ordered Ba0.75Ca0.25 (space group P4/mmm, tetragonal), (110) facet, 13.5 Å thick / hybrid DFT (HSE06) / vacuum work function 2.42 eV
CaScSe2 (space group R-3m, rhombohedral), (11-20) facet, 7.9 Å thick / mBEEF / vacuum work function 2.74 eV
CoCu2Al4 (space group Cm, monoclinic), (010) facet, 6.9 Å thick / DFT (PBEsol) / vacuum work function 4.26 eV
Ca2Pd2In3 (space group C2/m), (110) surface, 8.0 Å film / MGGAC / vacuum work function 3.24 eV
Pd2Ni3 (space group R-3m, rhombohedral), (10-11) facet, 6.8 Å thick / vdW-DF2 / vacuum work function 5.27 eV
Au2GaSn2 (space group Cmc2_1, orthorhombic), (010) facet, 13.0 Å thick / vdW-DF-cx / vacuum work function 4.11 eV
UPd2Ge2 (space group I4/mmm, tetragonal), (100) facet, 8.2 Å thick / DFT (r2SCAN) (remark: not the ground state) / vacuum work function 4.12 eV
NiAg2Al5 (space group R3m, rhombohedral), (11-20) facet, 5.7 Å thick / DFT (PBEsol) (remark: doubtful: the cells may differ in a second way, such as a distortion that only some of them made, so their differences needn't come from the stated change) / vacuum work function 4.37 eV
Sc4FeCo3 (space group I4/mmm, tetragonal), (100) facet, 4.3 Å thick / DFT (PBEsol) / vacuum work function 3.30 eV
Pd2Au4In3 (space group C2/c), (001) surface, 10.2 Å film / DFT (r2SCAN) / vacuum work function 4.62 eV
Pt2In3, (0001)-oriented film, thickness ≈ 11 Å, Sn substituted for the outermost In / optB88-vdW / vacuum work function 4.49 eV
Au3In2Sn, (010) film, about 8 Å thick (on the ordered crystal's own axes) / hybrid DFT (HSE06) / vacuum work function 3.93 eV